DFT results

HSE06 + SOC gives holes in Cd8Te7Se in F-43m a thermoelectric power at 600 K and a carrier density of 1e+18 cm⁻³ of 562 μV/K, a thermoelectric power at 600 K and a carrier density of 1e+19 cm⁻³ of 365 μV/K, a thermoelectric power at 600 K and a carrier density of 1e+20 cm⁻³ of 181 μV/K and a thermoelectric power at 600 K and a carrier density of 1e+21 cm⁻³ of 54 μV/K.
r²SCAN + SOC predicts that conduction electrons in LiBiO2 in Ibam has a thermoelectric power at 600 K and a carrier density of 1e+18 cm⁻³ of -637 μV/K, a thermoelectric power at 600 K and a carrier density of 1e+19 cm⁻³ of -439 μV/K, a thermoelectric power at 600 K and a carrier density of 1e+20 cm⁻³ of -243 μV/K and a thermoelectric power at 600 K and a carrier density of 1e+21 cm⁻³ of -72 μV/K.
HSE06 + SOC gives conduction electrons in ordered Ge0.5Si0.5O2 in P3_121 a thermoelectric power at 600 K and a carrier density of 1e+18 cm⁻³ of -489 μV/K, a thermoelectric power at 600 K and a carrier density of 1e+19 cm⁻³ of -294 μV/K and a thermoelectric power at 600 K and a carrier density of 1e+20 cm⁻³ of -122 μV/K.
HSE06 + SOC predicts that holes in AgAlSiS4 in I-4 has a thermoelectric power at 600 K and a carrier density of 1e+18 cm⁻³ of 791 μV/K, a thermoelectric power at 600 K and a carrier density of 1e+19 cm⁻³ of 593 μV/K, a thermoelectric power at 600 K and a carrier density of 1e+20 cm⁻³ of 395 μV/K and a thermoelectric power at 600 K and a carrier density of 1e+21 cm⁻³ of 199 μV/K.